{"compound": "Si", "space_group": "P21/m", "observed": "Si (Fd-3m): bulk modulus 98.8 GPa (isothermal)", "method": "r2SCAN meta-GGA", "B_0 [GPa]": 92}
{"compound": "CoCuTi2", "space_group": "#225", "method": "r2SCAN meta-GGA", "wavelength of the dip in reflectivity [nm]": 570, "reflectance at the dip minimum [%]": 43}
{"compound": "B2Co2Ta", "space_group": "#11", "method": "r2SCAN meta-GGA", "g(E_F) [per eV per atom]": 0.45}
{"compound": "Ag5Al3", "space_group": "#2", "method": "r2SCAN meta-GGA", "lightness (L*)": 88, "CIELAB a*": 0.00, "b* value": 1, "C*_ab": 1}
{"compound": "CsF7Gd2", "space_group": "#65", "method": "r2SCAN meta-GGA", "occupation n_2p per F atom": 5.6, "centroid of the occupied F 2p PDOS (E_VBM = 0) [eV]": -1.49}
{"compound": "Ca2GaPt2", "space_group": "#71", "method": "r2SCAN meta-GGA", "absorptive part of the interband relative permittivity at 3 eV": 8.6, "absorptive part of the interband relative permittivity at 5 eV": 5.5}
{"compound": "N6Th3W", "space_group": "#36", "method": "r2SCAN meta-GGA", "effective mass of holes in the c direction [m_e]": 0.84, "b-axis hole effective mass [m_e]": 4.1, "hole mass along the a-axis [m_e]": 15}
{"compound": "V2Se3", "space_group": "C2/m", "method": "r²SCAN+rVV10", "bulk modulus divided by modulus of rigidity": 1.57, "longitudinal elastic wave velocity (v_l) [km/s]": 3.62, "transverse acoustic velocity [km/s]": 2.12, "average elastic wave velocity v_m [km/s]": 2.35, "Debye temperature θ_D [K]": 257, "minimum lattice thermal conductivity [W/mK]": 0.59}
{"compound": "K2AuTlO", "space_group": "P21/m", "method": "r²SCAN+rVV10", "m*_DOS (electrons) [m_e]": 1.5, "N_c at 300 K [per cm³]": 4.5e+19, "CB1–CB2 separation [eV]": 0.31, "hole effective mass m_h* [m_e]": 0.81, "valence-band density-of-states effective mass [m_e]": 2.4, "300 K effective density of valence-band states N_V [per cm³]": 9.1e+19}
{"compound": "LaMg2CuAu4", "space_group": "R-3m", "method": "r2SCAN meta-GGA", "reflectance at a wavelength of 450 nm [%]": 54, "reflectance at a wavelength of 550 nm [%]": 66, "reflectance at a wavelength of 633 nm [%]": 72, "reflectance at a wavelength of 650 nm [%]": 73}
{"compound": "BaFe2Nb2(PO4)6", "space_group": "R3", "method": "r²SCAN+U", "magnetic moment per atom [μB/atom]": 0.00}
{"compound": "Cs2IO6Rb3", "space_group": "#12", "method": "r2SCAN meta-GGA", "energy above the convex hull [meV/atom]": 0.0, "cohesive energy [eV atom⁻¹]": 3.12, "crystal density [g/cc]": 4.99, "E_form (SOC) [eV atom⁻¹]": -1.287}
{"compound": "EuMgNiH4", "space_group": "P213", "method": "r²SCAN shifted to the HSE06 gap", "direct contribution to the absorption coefficient at 589 nm [per μm]": 0.00, "ideal PCE at 0.5 μm absorber thickness (direct transitions only) [%]": 12.8}
{"compound": "AgCeRbS3", "space_group": "#63", "method": "r²SCAN+rVV10", "occupation n_4p per Rb atom": 6.0, "centroid of the occupied Rb 4p PDOS (E_VBM = 0) [eV]": -10.11, "occupation n_4d per Ag atom": 9.8, "centroid of the occupied Ag 4d PDOS (E_VBM = 0) [eV]": -3.54, "occupation n_5d per Ce atom": 2.2, "occupation n_4f per Ce atom": 1.0}
{"compound": "wolframite-type ScNbO4", "space_group": "P2/c", "method": "r²SCAN shifted to the HSE06 gap", "refractive index at 589 nm for light polarized along b": 2.15, "n (λ = 589 nm, E at 20° to c)": 2.24, "refractive index at 589 nm in a direction 21° from the a axis": 2.26}
{"compound": "AsTe", "space_group": "P-3m1", "method": "r²SCAN+rVV10", "absorptive part of the interband relative permittivity at 0.5 eV": 37, "absorptive part of the interband relative permittivity at 0.75 eV": 52, "absorptive part of the interband relative permittivity at 1 eV": 68, "absorptive part of the interband relative permittivity at 1.25 eV": 81, "absorptive part of the interband relative permittivity at 1.5 eV": 83, "absorptive part of the interband relative permittivity at 2 eV": 58}